Simulation summary

| compound | symmetry | functional | remark | total magnetic moment per atom [Bohr magnetons per atom] |
|---|---|---|---|---|
| CdGa26P26S | R3m | r2SCANh | - | 0.00 |
| LiMgPtAuSb2 | Pmm2 | r2SCAN+rVV10 | - | 0.00 |
| WGaSi | P4/nmm | DFT-r2SCAN | - | 0.00 |
| PdSn3O8 | Cmmm | DFT-HSE06 | - | 0.00 |
| MoB2S4 | P3 | r2SCAN+rVV10 | - | 0.00 |
| YRhTe | F-43m | r2SCAN+rVV10 | - | 0.00 |
| Sc5As4Se | I4/m | DFT-r2SCAN | - | 0.00 |
| (NH4)4NbW4O15 | P-4 | DFT-r2SCAN | - | 0.00 |
| NaCaCu2H6 | Fm-3m | DFT-r2SCAN | - | 0.00 |
| SnBr2 | P-3m1 | DFT-r2SCAN | - | 0.00 |
| SbSi3Te6 | P-31m | HSE06+D3 | - | 0.00 |
| Ge2Mo2N5 | R3m | DFT-r2SCAN | - | 0.00 |
| PmPt2B2C | P4/mmm | DFT-r2SCAN | 4f moments left out | 0.00 |
| Li3Hf4Ni4In3Sn | R3m | DFT-HSE06 | - | 0.00 |
| Li2CrO3 | C2/c | r2SCAN+U | - | 0.00 |
| CsBC5 | P-6m2 | DFT-HSE06 | - | 0.00 |
| ZnSiO3 | Pnma | DFT-r2SCAN | - | 0.00 |
| LiScIrAs | F-43m | DFT-r2SCAN | - | 0.00 |
| ZnIn3AsSe4 | R3m | r2SCAN+rVV10 | - | 0.00 |
| anatase (TiO2) | - | optB86b-vdW | - | 0.00 |
| Mg3Zr4N7 | Cmmm | r2SCAN+rVV10 | - | 0.00 |
| Ca4HoAl15 | R-3m | DFT-PBEsol | 4f moments left out | 0.00 |
| HfNiSi | Pnma | DFT-r2SCAN | - | 0.00 |
| Ac2Si2O7 | Pnma | DFT-r2SCAN | - | 0.00 |
| Ta2ReMn | Fm-3m | r2SCAN+rVV10 | - | 0.00 |
| Rh4Zn3Al | Im-3m | DFT-PBEsol | - | 0.00 |
| ordered TlI0.5Cl0.5 | I-4m2 | r2SCAN+rVV10 | - | 0.00 |
| Mg3HfNi8Ga4 | P-6m2 | DFT-r2SCAN | - | 0.00 |
| Ni2AsS | P-6m2 | DFT-PBEsol | - | 0.00 |
| YNb3O6 | P6322 | DFT-r2SCAN | - | 0.00 |
| Sc3N2S | P63/mmc | DFT-r2SCAN | - | 0.00 |
| Ta3B | R-3c | DFT-r2SCAN | - | 0.00 |